Calculated properties

compound & space group & system & functional & remark & result & observed \\
\hline
AsSb & R3m, #160 & - & DFT (PBEsol) & - & density of states within about 0.2 eV of the Fermi level 0.074 states/eV per atom & - \\
S$_3$SeVW & P3m1, #156 & - & PBE+D3(BJ) & - & density of states within about 0.2 eV of the Fermi level 0.361 states/eV per atom; spin polarisation near the Fermi level -42.99 %; largest spin moment on one atom 0.602 μB & - \\
fcc Nb & - & - & AM05 & - & density of states within about 0.2 eV of the Fermi level 1.517 states/eV per atom; mean Fermi velocity 4.923 10⁵ m/s & - \\
AlCuNi$_6$ & P4/mmm, #123 & - & DFT (r2SCAN) & - & density of states within about 0.2 eV of the Fermi level 0.821 states/eV per atom; spin polarisation near the Fermi level -54.49 %; largest spin moment on one atom 0.574 μB & - \\
Ta$_3$V & P2/m, #10 & -1.6% biaxial strain parallel to (001) & DFT (LDA) & - & density of states within about 0.2 eV of the Fermi level 1.451 states/eV per atom & - \\
GePt$_3$ & C2/m, #12 & under 3 GPa & DFT (PBE) & doubtful & density of states within about 0.2 eV of the Fermi level 0.250 states/eV per atom & - \\
LaTe3 & - & sheet, +1% biaxial strain in its plane & revPBE & doubtful & density of states within about 0.2 eV of the Fermi level 0.254 states/eV per atom & - \\
FePt & R$\bar{3}$m, #166 & - & DFT (LDA) & - & density of states within about 0.2 eV of the Fermi level 0.809 states/eV per atom; mean Fermi velocity 4.281 10⁵ m/s; spin polarisation near the Fermi level -39.23 %; largest spin moment on one atom 2.790 μB & FePt (CuAuI type, P4/mmm): ordered moment = 2.8 μB (for Fe, 300 K, atomically ordered) \\